First-principles data

compound; symmetry; case; functional; remark; result
Ca8PtIn2; C2/m; (001) surface, 13.5 Å film; r2SCAN+SOC; -; work function 2.95 eV
orthorhombic InGaAl₂P₄; P222₁; V_In⁰ defect, 32-atom cell, from the pure elements; hybrid DFT (HSE06); doubtful: it includes the strain energy of another functional's geometry; formation energy 5.06 eV
trigonal Ag₂CrO₂(101̄0) surface; P3̄m1; 5.0 Å film; DFT (r2SCAN); -; magnetic moment 0.53 μB/atom
tetragonal La₂AgSn₂; P4/mbm; -; DFT (PBEsol); -; "elastic constant C33 112.1 GPa; elastic constant C44 53.30 GPa; Poisson's ratio (Hill average) 0.304"
orthorhombic ZrAgAl(110) surface; Cmcm; 9.1 Å film; DFT (r2SCAN); -; "mean distance to the nearest neighbour 2.708 Å; distance between the film's outermost nuclei 8.282 Å; shortest distance between two atoms 2.578 Å"
tetragonal Pt₃Al; P4/mbm; Lu_Pt defect (site 2 of 3), 1 in 24; DFT (r2SCAN); -; density of states within about 0.4 eV of the Fermi level 0.419 states/eV per atom
monoclinic Sc₄BiAsSe₂; P2/m; V_Sc⁰ defect (next to 1 As, 2 Bi and 3 Se), 32-atom cell, from the pure elements; DFT (LDA); doubtful: it includes the strain energy of another functional's geometry; formation energy 2.02 eV
hexagonal HfZrPd₄In₂; P6̄m2; In_Pd⁰ defect (next to 3 Hf, 3 In, 4 Pd and 1 Zr), 32-atom cell, from the pure elements; rMS-RPBEl; doubtful: it includes the strain energy of another functional's geometry; formation energy 0.99 eV